Computed values

With GW (G₀W₀@r²SCAN), we obtain for Sc3GaO6 (R3) a computed smallest direct gap of 6.787 eV and a median energy of the optical transitions of 10.49 eV.
Calculations on tetragonal TaRu8 (I4/mmm) (uniaxial [001] strain of +1%, laterally clamped) with r²SCAN yield a density of states within about 0.2 eV of the Fermi level of 1.099 states/eV per atom, an energy relative to the unstrained cell of 1.869 meV/atom and a uniaxial stress, positive in tension of 4.499 GPa.
With GGA-PBEsol, we obtain for tetragonal ScBiTe (P4/nmm) a lowest optical phonon at the zone centre (negative if imaginary) of 39.75 cm⁻¹.
With MS2, we obtain for rhombohedral HfTi3MoC5 (R3m) a density of states within about 0.2 eV of the Fermi level of 0.238 states/eV per atom.
Calculations on Mg3NbO4 (Cmmm) with revTPSS yield a density of states within about 0.4 eV of the Fermi level of 0.313 states/eV per atom.
Calculations on rhombohedral Ir4As4TeS3 (R3) with MS-B86bl yield a hole mass (harmonic mean over directions) of 0.544 m_e and a median energy of the optical transitions of 3.997 eV.
Calculations on tetragonal CsNaMg2P2 (P4mm) with B3PW91 yield a computed smallest direct gap of 2.363 eV.
Calculations on tetragonal CaGeTe2 (P4/mmm) with HSE yield a computed band gap of 1.08 eV.
Calculations on tetragonal Ti2MnPt2CuMg2 (P-4m2) with r²SCAN yield a formation energy of -0.49 eV/atom.
Calculations on hexagonal SnS2 (P6_3/mmc) with MS-PBEl yield a median energy of the optical transitions of 5.019 eV.
Calculations on tetragonal ScPt5Sb (P4/mmm) with OFR2 yield a density of states within about 0.2 eV of the Fermi level of 0.170 states/eV per atom.
Calculations on tetragonal Cr3FeCo4 (I4/mmm) (+3% isotropic strain within the (001) plane) with r²SCAN (remark: doubtful) yield a density of states within about 0.4 eV of the Fermi level of 0.951 states/eV per atom and a largest spin moment on one atom of 2.816 μB.
With HSE, we obtain for LuScC3N6 (Cm) a computed smallest direct gap of 3.512 eV and a median energy of the optical transitions of 7.957 eV.
Calculations on orthorhombic VOF2 (Imm2) (parallel spins) with HSE06+D3(BJ) yield a largest spin moment on one atom of 1.091 μB.
Calculations on TiTaFeRh (F-43m) with GGA-PBEsol yield a magnetic moment of 0.31 μB/atom.
With GW (G₀W₀@r²SCAN), we obtain for rhombohedral Sn2BiNbO6 (R3) (uniaxial [11-20] strain of +4.5%, laterally clamped) a computed smallest direct gap of 3.827 eV.
Calculations on tetragonal Fe4Ni2InGa (P-4m2) with MACE-MPA-0 (machine-learned potential) yield a shear modulus (Hill average) of 44.97 GPa, a Young's modulus (Hill average) of 123.5 GPa, an elastic constant C11 of 255.6 GPa, an elastic constant C12 of 73.04 GPa, an elastic constant C13 of 157.3 GPa and an elastic constant C33 of 167.0 GPa.
With SG4, we obtain for trigonal TlNO2 (P3_121) (ε_biax = +2.4% in the (0001) plane, all other strains zero) (remark: doubtful) a hole mass (harmonic mean over directions) of 1.798 m_e.
Calculations on rhombohedral MnTiCl6 (R-3) (strained +1.12% in shear between [11-20] and [0001]) with GGA-PBEsol yield a largest spin moment on one atom of 4.152 μB, an energy relative to the unstrained cell of 0.226 meV/atom and a shear stress of 0.299 GPa.
With HLE16, we obtain for KAg3HgC6N6 (P312) a hole mass (harmonic mean over directions) of 1.635 m_e.
With OFR2, we obtain for rhombohedral Ti2ZnN (R-3m) (under uniaxial strain of +0.8% in the [1-100] direction) a density of states within about 0.2 eV of the Fermi level of 0.639 states/eV per atom and a mean Fermi velocity of 2.949 10⁵ m/s.
With r²SCAN+D3(BJ), we obtain for As2S2Se (R-3m) (on the lattice of Sc2S2Se) a mean distance to the nearest neighbour of 2.587 Å and a mean distance from the As site to its 3 nearest neighbours of 2.533 Å.
With MEAM (force field), we obtain for rhombohedral Co3Ni4 (R3) a volume of 11.0 Å³/atom.
With r²SCAN, we obtain for triclinic Ag2CdZn3Ga2S8 (P1) (external pressure of 6 GPa) a hole mass (harmonic mean over directions) of 0.563 m_e.